Calculated properties

Within HSE06 on r2SCAN geometries, a Zn atom (bonded to 4 O; 3.28 Å from the defect) at an O vacancy (charge 0; the missing O was bonded to 2 In and 2 Zn; nearest metals In at 1.4 Å, Zn at 2.0 Å, Zn at 2.0 Å, Zn at 3.3 Å and Ga at 3.3 Å) in amorphous InGaZnO4 (cooled at 270 K/ps) (remark: such values missed their lab check; a learned potential made the glass; the structure isn't a minimum in HSE06; includes a lasting rearrangement of the glass) is found to have a nuclear quadrupole coupling constant C_Q of ⁶⁷Zn of -15.3 MHz.

Within RPBE//r2SCAN+rVV10, the reaction N(surface) + 3/2 Cl2(g) → 3 Cl(surface) + 1/2 N2(g) on initially bare TiN(111), ending in Ti, after replacing 6.5 N per nm² by 3 Cl each (0.93 nm² supercell) (remark: not checked against measurements; a rebuilt layer, which a real surface needn't reach; its electronic state is in doubt; r2SCAN+rVV10's magnetism here may be an artefact; the slab may be too thin) is found to have a mean ΔE_rxn from zero up to this coverage of -3.70 eV.

Interstitial C in diamond-cubic Ge (space group Fd-3m) (net spin 0 μB at charge 0 and 1 μB at charge -1) was studied in DD-r2SCAN (remark: the spin is unsure; a lower electronic state was found; the carrier changes its orbital on the way; one vibration describes it poorly; from an extrapolated curve; such barriers missed their lab check, and real ones can be far lower), where its classical barrier for electron capture at charge state 0 (configuration-coordinate diagram) equals 0.26 eV.

Within PBEsol with a finer k-mesh on r2SCAN+rVV10 geometries, a short-circuited W(110)/Hf0.5Zr0.5O2(001)/W(110) capacitor with a polar Pca2_1 film (8 cation planes thick, ordered alloy, bcc W strained to fit the film, abrupt single-domain model, polarization counted from cubic fluorite, with 1/2 O removed for each outermost cation at its top interface, polarized away from the top interface) (remark: the same calculation in HSE06 missed its lab check) is found to have an electron barrier height for polarization directed away from the interface of 1.37 eV, an n-type Schottky barrier with polarisation pointing towards the interface of 1.64 eV, a depth of the valence-band maximum below the electrode Fermi level (P away from the interface) of 2.68 eV and a depth of the valence-band maximum below the electrode Fermi level (P toward the interface) of 2.42 eV.

Within LC-ωPBE-D3(BJ)/SMD//B3LYP-D4 with no outer waters, ligand exchange between [MoF5(OH)]⁻ and HF yielding [MoF6]⁻ and H2O in aqueous solution (remark: not checked against measurements, and ωB97M-V/SMD's mean absolute error on binding constants is 8.1 log units) is found to have a log10 equilibrium constant (25 °C) of 3.8.

Within HSE06, interstitial Zn (Zn_{i}) in cubic scandium sesquioxide (remark: a lower state may be missing; the host's gap may be too narrow; this method missed its lab check) is found to have a (+2/0) CTL above the VBM of 4.57 eV, a (+2/0) CTL below the CBM of 1.15 eV, a (0/-2) CTL above the VBM of 5.34 eV and a (0/-2) CTL below the CBM of 0.38 eV.

Within PBE0-D3(BJ)/SMD//B3LYP-D4, the cleavage of the Si–N bond by H3PO4 in water for the Si(OH)3-NHSi(CH3)3 cluster model of SiCN (microsolvated by 3 extra waters, 1 mol/L etchant, associative route) (remark: this method missed its lab check; ωB97M-V's Si-N barriers are far below those from measured etch rates) is found to have a free energy of activation ΔG_act (25 °C, max. rise from reactants or any prior minimum) of 21.6 kJ mol⁻¹ and a lg(k/s⁻¹) per bond from Eyring theory at 25 °C and c(etchant) = 1 mol/L of 9.0.

the gas-phase dissociative ionization e⁻ + InMe(OH) → In(OH)⁺ + CH3 + 2 e⁻ was studied in B2GP-PLYP-D3(BJ)//ωB97X-D3(BJ) (remark: not checked against measurements), where its thermodynamic threshold energy at 0 K equals 9.70 eV.

Within HSE06, polar orthorhombic ZrO2 whose cation sites are 6.25% Gd and 6.25% Ga, with 3.12% of the O sites vacant to compensate (fully relaxed (zero stress), one Zr28Gd2Ga2O62 SQS realization, single ferroelectric domain, Voigt axes 1 ∥ long lattice vector and 3 ∥ P counted from fluorite) (remark: not checked against measurements) is found to have a C11 of 265 GPa, a C22 of 335 GPa, a C33 of 372 GPa, a C23 of 131 GPa, a C13 of 79 GPa and a C12 of 121 GPa.

Within ωB97M-V//r2SCAN+rVV10, Zr(NMe2)4 adsorbed on Si(100)-(2×1), with one OH and one H on each dimer, and every OH on the same side of the row (coverage 0.85 per nm², intact) (remark: not checked against measurements; at best metastable, as a reacted form is lower in r2SCAN+rVV10) is found to have a binding energy to the surface (negative if bound) of -1.25 eV.

Within rev-vdW-DF2, Ru(acac)2(CO)2 adsorbed on Ru(0001) precovered with 1.9 acac per nm² (1.59 nm² cell, acac: acetylacetonate) is found to have a net QTAIM charge on the adsorbate of -1.33 e, a work-function difference between the surface with and without the adsorbate of -0.75 eV and a highest harmonic vibrational frequency of the adsorbate of 3108 cm^-1.

Within LAK on r2SCAN geometries, an O atom (bonded to 3 Ga; 2.88 Å from the defect) at an O vacancy (charge +2; the missing O was bonded to 1 In and 2 Ga; nearest metals Ga at 2.1 Å, In at 2.1 Å, Ga at 2.2 Å, Ga at 2.6 Å and Ga at 3.4 Å) in a-InGaO (In:Ga = 1:2) (remark: such values missed their lab check; a learned potential made the glass; includes a lasting rearrangement of the glass) is found to have an electric quadrupole coupling constant C_Q of the O-17 nucleus of 4.16 MHz.